Ba2LaFeO6 in Fm-3m | DFT (PBEsol) (remark: not the ground state; doubtful) | hole mass (harmonic mean over directions) 1.679 m_e
triclinic Sc₄Mo₄B₅C in No. 1 | HSE06 hybrid DFT | theoretical band gap 0.00 eV
tetragonal CaFeNiAs₂(100) in No. 119, 6.0 Å film | r2SCAN meta-GGA (remark: not the ground state) | work function 3.89 eV
tetragonal Mg₄Pd₅Cu in No. 123, substitutional Pt impurity at the Pd site (next to 4 Cu, 4 Mg and 6 Pd), 1 in 20 | DFT (PBEsol) | substitution energy -0.11 eV
tetragonal MgSc₃Pd₁₂ in No. 123, neutral Pd monovacancy (site 4 of 5), 32-atom cell | r2SCAN meta-GGA | density of states within about 0.4 eV of the Fermi level 0.666 states/eV per atom
ZrTa7C4 in P3m1 | r2SCAN meta-GGA | bulk modulus 252 GPa
monoclinic HfMoZr₄N₆ in No. 6 | HISS | theoretical band gap 0.00 eV
orthorhombic Fe₃Pt₁₃ in No. 38, neutral Pt monovacancy (site 1 of 7), 32-atom cell | r2SCAN meta-GGA | density of states within about 0.4 eV of the Fermi level 0.841 states/eV per atom | spin polarisation near the Fermi level -21.87 % | net spin moment of the cell 29.02 μB | largest spin moment on one atom 3.413 μB